Simulation summary

amorphous In-Ga-Zn oxide (In:Ga:Zn = 3:1:1), Zn atom (bonded to 5 O; 2.91 Å from the defect) at interstitial H (charge +1; as a hydroxyl; nearest metals In at 2.5 Å, Ga at 2.6 Å, Zn at 2.6 Å, In at 2.6 Å and In at 2.7 Å) by r2SCAN meta-GGA (remark: such values missed their lab check; a learned potential made the glass; the sign means little, as η is near 1) → nuclear quadrupole coupling constant C_Q of ⁶⁷Zn 10.1 MHz, quadrupolar asymmetry 0.99
a-Ga-Zn-O (cation ratio Ga:Zn = 1:2), Zn atom (bonded to 4 O; 3.57 Å from the defect) at an O vacancy (charge 0; the missing O was bonded to 1 Ga and 2 Zn; nearest metals Zn at 1.3 Å, Ga at 1.6 Å, Zn at 1.7 Å, Zn at 3.4 Å and Ga at 3.5 Å) by r2SCAN meta-GGA (remark: such values missed their lab check; a learned potential made the glass) → nuclear quadrupole coupling constant C_Q of ⁶⁷Zn 32.8 MHz, quadrupolar asymmetry 0.36
amorphous In-Ga-Zn-O (In:Ga:Zn = 1:3:6), Zn atom (bonded to 4 O at 1.90 to 2.02 Å), undefected host, quenched structure no. 8 by r2SCAN meta-GGA (remark: such values missed their lab check; a learned potential made the glass) → nuclear quadrupole coupling constant C_Q of ⁶⁷Zn 14.7 MHz, quadrupolar asymmetry 0.38
a-Ga-Zn-O (cation ratio Ga:Zn = 5:1), Zn atom (bonded to 4 O; 3.67 Å from the defect) at interstitial H (charge -1; as a hydroxyl; nearest metals Ga at 2.4 Å, Ga at 2.6 Å, Zn at 2.7 Å, Ga at 3.0 Å and Ga at 3.2 Å) by r2SCAN meta-GGA (remark: such values missed their lab check; a learned potential made the glass; metals trap two of the electrons; includes a lasting rearrangement of the glass) → nuclear quadrupole coupling constant C_Q of ⁶⁷Zn 12.2 MHz, quadrupolar asymmetry 0.87
a-Ga-Zn-O (cation ratio Ga:Zn = 1:1), Zn atom (bonded to 4 O; to 3 O without the defect; 3.19 Å from the defect) at an O vacancy (charge +2; the missing O was bonded to 2 Ga and 1 Zn; nearest metals Zn at 1.8 Å, Ga at 2.0 Å, Ga at 2.4 Å, Ga at 3.0 Å and Zn at 3.2 Å) by r2SCAN meta-GGA (remark: such values missed their lab check; a learned potential made the glass) → nuclear quadrupole coupling constant C_Q of ⁶⁷Zn 22.6 MHz, quadrupolar asymmetry 0.63
a-In-Zn-O (cation ratio In:Zn = 1:3), Zn atom (bonded to 4 O; 2.87 Å from the defect) at two interstitial H from a split H2 (charge 0; as one H on metal and a hydroxyl; the metals nearest to either H are Zn at 1.6 Å, Zn at 1.7 Å, Zn at 2.5 Å, Zn at 2.5 Å and In at 2.7 Å) by LAK on r²SCAN geometries (remark: such values missed their lab check; a learned potential made the glass; includes a lasting rearrangement of the glass) → nuclear quadrupole coupling constant C_Q of ⁶⁷Zn 23.5 MHz
amorphous In-Ga-Zn-O (In:Ga:Zn = 1:4:1), Zn atom (bonded to 4 O; 3.74 Å from the defect) at an O vacancy (charge 0; the missing O was bonded to 1 Ga and 2 Zn; nearest metals Zn at 1.5 Å, Ga at 1.7 Å, Zn at 1.9 Å, Ga at 3.2 Å and In at 3.6 Å) by HSE06 on r²SCAN geometries (remark: such values missed their lab check; a learned potential made the glass; includes a lasting rearrangement of the glass; the sign means little, as η is near 1) → nuclear quadrupole coupling constant C_Q of ⁶⁷Zn -28.6 MHz
amorphous InGaZnO4 of low density (5.24 g/cm³), Zn atom (neighbours O at 1.86 and 1.97 Å; H at 1.57 Å; nearest metal Ga at 2.99 Å; 1.57 Å from the defect) at an O vacancy with one H 3.7 Å away (charge -1; as H on metal; the missing O was bonded to 1 In and 2 Zn; the metals nearest to the vacant site are In at 1.7 Å, Zn at 1.8 Å, Zn at 1.9 Å, Zn at 2.5 Å and Zn at 3.2 Å) by r2SCAN meta-GGA (remark: such values missed their lab check; a learned potential made the glass; metals trap two of the electrons, and in HSE06 such forms are almost never as stable as charge +1) → nuclear quadrupole coupling constant C_Q of ⁶⁷Zn 51.8 MHz, quadrupolar asymmetry 0.54
amorphous In-Zn oxide (In:Zn = 5:1), Zn atom (bonded to 5 O; 3.18 Å from the defect) at an O vacancy (charge +2; the missing O was bonded to 3 In and 1 Zn; nearest metals Zn at 1.3 Å, In at 2.3 Å, In at 2.4 Å, In at 2.9 Å and Zn at 3.2 Å) by HSE06 on r²SCAN geometries (remark: such values missed their lab check; a learned potential made the glass; includes a lasting rearrangement of the glass) → nuclear quadrupole coupling constant C_Q of ⁶⁷Zn 13.3 MHz
a-In-Zn-O (cation ratio In:Zn = 1:1), Zn atom (bonded to 4 O; 3.02 Å from the defect) at an O vacancy holding one H (charge -1; as H on metal; the missing O was bonded to 1 In and 2 Zn; nearest metals Zn at 1.7 Å, Zn at 1.9 Å, In at 2.1 Å, Zn at 3.3 Å and Zn at 3.5 Å) by r2SCAN meta-GGA (remark: such values missed their lab check; a learned potential made the glass; it may ionize in a larger cell; metals trap two of the electrons, and in HSE06 such forms are almost never as stable as charge +1) → nuclear quadrupole coupling constant C_Q of ⁶⁷Zn 26.1 MHz, quadrupolar asymmetry 0.60
a-Ga-Zn-O (cation ratio Ga:Zn = 2:1), Zn atom (bonded to 4 O; 3.81 Å from the defect) at an O vacancy (charge 0; the missing O was bonded to 2 Ga and 1 Zn; nearest metals Ga at 1.7 Å, Zn at 1.7 Å, Ga at 2.4 Å, Ga at 3.2 Å and Ga at 3.5 Å) by HSE06 on r²SCAN geometries (remark: such values missed their lab check; a learned potential made the glass) → nuclear quadrupole coupling constant C_Q of ⁶⁷Zn 17.0 MHz
amorphous In-Ga-Zn-O (In:Ga:Zn = 10:1:1), Zn atom (bonded to 4 O; 3.94 Å from the defect) at interstitial H (charge -1; as a hydroxyl; nearest metals In at 2.4 Å, In at 2.7 Å, In at 2.8 Å, Ga at 2.9 Å and In at 3.4 Å) by LAK on r²SCAN geometries (remark: such values missed their lab check; a learned potential made the glass; the structure isn't a minimum in HSE06; it may ionize in a larger cell; metals trap two of the electrons, and in HSE06 such forms are almost never as stable as charge +1; includes a lasting rearrangement of the glass) → nuclear quadrupole coupling constant C_Q of ⁶⁷Zn 29.0 MHz
a-In-Zn-O (cation ratio In:Zn = 1:5), Zn atom (bonded to 4 O; 2.03 Å from the defect) at an O vacancy (charge +2; the missing O was bonded to 2 In and 2 Zn; nearest metals Zn at 2.0 Å, In at 2.4 Å, Zn at 2.6 Å, In at 2.9 Å and Zn at 3.3 Å) by LAK on r²SCAN geometries (remark: such values missed their lab check; a learned potential made the glass) → nuclear quadrupole coupling constant C_Q of ⁶⁷Zn 24.8 MHz
a-In-Zn-O (cation ratio In:Zn = 1:2), Zn atom (with a share of the trapped electrons; neighbours O at 1.97, 1.97 and 2.22 Å; nearest metal Zn at 2.36 Å; 2.2 Å from the defect) at interstitial H (charge -1; as a hydroxyl; nearest metals Zn at 2.2 Å, Zn at 2.5 Å, Zn at 2.6 Å, In at 2.8 Å and In at 2.9 Å) by LAK on r²SCAN geometries (remark: such values missed their lab check; a learned potential made the glass; it may ionize in a larger cell; metals trap two of the electrons, and in HSE06 such forms are almost never as stable as charge +1) → nuclear quadrupole coupling constant C_Q of ⁶⁷Zn 20.7 MHz, quadrupolar asymmetry 0.59
amorphous In-Ga-Zn-O (In:Ga:Zn = 2:1:1), Zn atom (bonded to 4 O; 2.63 Å from the defect) at interstitial H (charge -1; as a hydroxyl; nearest metals Zn at 2.6 Å, Ga at 2.7 Å, In at 2.7 Å, In at 2.7 Å and Zn at 3.1 Å) by HSE06 on r²SCAN geometries (remark: such values missed their lab check; a learned potential made the glass; it may ionize in a larger cell; metals trap two of the electrons, and in HSE06 such forms are almost never as stable as charge +1) → nuclear quadrupole coupling constant C_Q of ⁶⁷Zn 13.1 MHz
amorphous In-Ga-Zn-O (In:Ga:Zn = 1:1:2), Zn atom (bonded to 4 O and 1 H; to 4 O without the defect; 1.75 Å from the defect) at an O vacancy with one H 4.8 Å away (charge -1; as H on metal; the missing O was bonded to 1 In and 2 Zn; the metals nearest to the vacant site are In at 1.4 Å, Zn at 2.0 Å, Zn at 2.5 Å, Zn at 3.1 Å and Zn at 3.3 Å) by r2SCAN meta-GGA (remark: such values missed their lab check; a learned potential made the glass; metals trap two of the electrons, and in HSE06 such forms are almost never as stable as charge +1) → nuclear quadrupole coupling constant C_Q of ⁶⁷Zn -15.7 MHz, quadrupolar asymmetry 0.66
a-Ga-Zn-O (cation ratio Ga:Zn = 1:5), Zn atom (bonded to 4 O at 1.92 to 2.05 Å) (the higher in coupling of 2 such), undefected host, quenched structure no. 6 by HSE06 on r²SCAN geometries (remark: such values missed their lab check; a learned potential made the glass) → nuclear quadrupole coupling constant C_Q of ⁶⁷Zn 20.0 MHz
amorphous In-Ga-Zn-O (In:Ga:Zn = 1:3:2), Zn atom (bonded to 4 O; 2.59 Å from the defect) at interstitial H (charge -1; as H on metal; nearest metals Zn at 1.8 Å, In at 2.0 Å, Zn at 2.6 Å, Ga at 2.8 Å and Ga at 2.9 Å) by HSE06 on r²SCAN geometries (remark: such values missed their lab check; a learned potential made the glass; usually not the lowest form at this charge) → nuclear quadrupole coupling constant C_Q of ⁶⁷Zn -29.6 MHz
amorphous In-Ga-Zn oxide (In:Ga:Zn = 2:3:1), Zn atom (bonded to 4 O; 3.96 Å from the defect) at an O vacancy (charge 0; the missing O was bonded to 3 In and 1 Ga; nearest metals In at 1.7 Å, In at 2.3 Å, Ga at 2.5 Å, Ga at 2.8 Å and In at 2.8 Å) by r2SCAN meta-GGA (remark: such values missed their lab check; a learned potential made the glass) → nuclear quadrupole coupling constant C_Q of ⁶⁷Zn 22.1 MHz, quadrupolar asymmetry 0.38
amorphous In-Ga-Zn oxide (In:Ga:Zn = 5:1:3), Zn atom (bonded to 4 O; 3.36 Å from the defect) at interstitial H (charge -1; as H on metal; nearest metals In at 1.8 Å, In at 2.0 Å, Zn at 2.5 Å, Zn at 2.7 Å and In at 2.9 Å) by LAK on r²SCAN geometries (remark: such values missed their lab check; a learned potential made the glass; usually not the lowest form at this charge) → nuclear quadrupole coupling constant C_Q of ⁶⁷Zn -21.8 MHz
amorphous In-Ga-Zn oxide (In:Ga:Zn = 3:1:2), Zn atom (bonded to 4 O; 2.48 Å from the defect) at two interstitial H from a split H2 (charge 0; as one H on metal and a hydroxyl; the metals nearest to either H are Zn at 1.6 Å, Zn at 1.9 Å, Ga at 2.3 Å, Zn at 2.5 Å and In at 2.7 Å) by HSE06 on r²SCAN geometries (remark: such values missed their lab check; a learned potential made the glass; includes a lasting rearrangement of the glass; the sign means little, as η is near 1) → nuclear quadrupole coupling constant C_Q of ⁶⁷Zn -26.4 MHz
amorphous In-Ga-Zn-O (In:Ga:Zn = 1:1:4), Zn atom (bonded to 4 O; 3.38 Å from the defect) at an O vacancy with one H 2.1 Å away (charge -1; as H on metal; the missing O was bonded to 1 Ga and 2 Zn; the metals nearest to the vacant site are Ga at 1.5 Å, Zn at 1.6 Å, Zn at 1.9 Å, Ga at 3.3 Å and Zn at 3.4 Å) by LAK on r²SCAN geometries (remark: such values missed their lab check; a learned potential made the glass; it may ionize in a larger cell; metals trap two of the electrons, and in HSE06 such forms are almost never as stable as charge +1) → nuclear quadrupole coupling constant C_Q of ⁶⁷Zn -19.9 MHz
amorphous In-Ga-Zn-O (In:Ga:Zn = 1:2:1), Zn atom (bonded to 4 O; 2.28 Å from the defect) at interstitial H (charge -1; as a hydroxyl; nearest metals Zn at 2.3 Å, Ga at 2.6 Å, In at 2.7 Å, In at 2.7 Å and In at 2.8 Å) by LAK on r²SCAN geometries (remark: such values missed their lab check; a learned potential made the glass; metals trap two of the electrons, and in HSE06 such forms are almost never as stable as charge +1; includes a lasting rearrangement of the glass) → nuclear quadrupole coupling constant C_Q of ⁶⁷Zn 16.5 MHz
amorphous In-Ga-Zn-O (In:Ga:Zn = 5:1:6), Zn atom (with a share of the trapped electrons; neighbours O at 1.97, 2.01 and 2.16 Å; nearest metal In at 2.71 Å; 1.57 Å from the defect) at an O vacancy (charge 0; the missing O was bonded to 3 In and 1 Zn; nearest metals Zn at 1.6 Å, In at 2.1 Å, In at 2.3 Å, In at 2.8 Å and In at 2.9 Å) by LAK on r²SCAN geometries (remark: such values missed their lab check; a learned potential made the glass) → nuclear quadrupole coupling constant C_Q of ⁶⁷Zn 20.1 MHz, quadrupolar asymmetry 0.72
amorphous In-Ga-Zn oxide (In:Ga:Zn = 2:1:3), Zn atom (bonded to 4 O; 3.86 Å from the defect) at an O vacancy (charge +2; the missing O was bonded to 2 In and 2 Zn; nearest metals Zn at 1.8 Å, In at 2.6 Å, Zn at 2.6 Å, In at 2.7 Å and In at 3.4 Å) by LAK on r²SCAN geometries (remark: such values missed their lab check; a learned potential made the glass; includes a lasting rearrangement of the glass) → nuclear quadrupole coupling constant C_Q of ⁶⁷Zn 23.7 MHz
amorphous In-Zn oxide (In:Zn = 2:1), Zn atom (bonded to 4 O at 1.91 to 2.14 Å), defect-free, quenched sample 8 by HSE06 on r²SCAN geometries (remark: such values missed their lab check; a learned potential made the glass) → nuclear quadrupole coupling constant C_Q of ⁶⁷Zn 23.3 MHz
amorphous In-Ga-Zn-O (In:Ga:Zn = 2:1:2), Zn atom (bonded to 4 O and 1 H; to 4 O without the defect; 1.97 Å from the defect) at an O vacancy with one H 2.2 Å away (charge -1; as H on metal; the missing O was bonded to 3 In and 1 Ga; the metals nearest to the vacant site are Ga at 1.6 Å, In at 2.2 Å, In at 2.5 Å, In at 2.5 Å and Ga at 3.4 Å) by LAK on r²SCAN geometries (remark: such values missed their lab check; a learned potential made the glass; it may ionize in a larger cell; metals trap two of the electrons, and in HSE06 such forms are almost never as stable as charge +1) → nuclear quadrupole coupling constant C_Q of ⁶⁷Zn 25.9 MHz